Calculated properties

compound; system; functional; remark; result
amorphous SiO2 surface bearing 4.1 OH groups per nm²; reaction O-H* + AlCl3 → O-AlCl2* + HCl, supercell area 1.45 nm², p_gas = 10 Pa; transition-state theory on r²SCAN+rVV10; "this method missed its lab check on sticking probabilities; one patch of a glass that a learned potential made; the slab has a lower form"; "log10 of the reverse rate constant in s⁻¹ (250 °C) 12.2; log10 of the reaction probability per collision (250 °C) 0.0"
a-Ga-Zn-O (cation ratio Ga:Zn = 1:2); "Zn atom (neighbours O at 1.94, 1.95, 1.98 and 2.17 Å; nearest metal Ga at 3.01 Å; 5.29 Å from the defect) at an O vacancy holding one H (charge 0; as H on metal; the missing O was bonded to 2 Ga and 1 Zn; nearest metals Zn at 1.9 Å, Ga at 2.0 Å, Ga at 2.0 Å, Zn at 2.5 Å and Ga at 3.3 Å)"; HSE06 on r²SCAN geometries; "not checked against measurements; a learned potential made the glass; it may ionize in a larger cell; the isotropic part lacks core polarization; this form is never the stable one in HSE06"; "isotropic ⁶⁷Zn hyperfine coupling 27.6 MHz; principal ⁶⁷Zn hyperfine value (smallest in size) 26.6 MHz; principal ⁶⁷Zn hyperfine value (middle in size) 27.1 MHz; principal ⁶⁷Zn hyperfine value (largest in size) 29.1 MHz"
two-atom system of uncharged Ba and Ta in free space; state: lowest found, energy reference: free atoms; scalar-relativistic PBE0; "not checked against measurements; lacks spin-orbit coupling, which matters here"; "interaction energy (2 Å apart) 3.315 eV; interaction energy (2.2 Å apart) 0.521 eV; interaction energy (2.4 Å apart) -0.725 eV; interaction energy (2.6 Å apart) -1.256 eV"
the gas-phase reaction Ga(tBu)3 → GaH(tBu)2 + Me2C=CH2; -; r²SCAN-D4//PBE0-D3(BJ); not checked against measurements; reaction enthalpy at 298 K 72.0 kJ/mol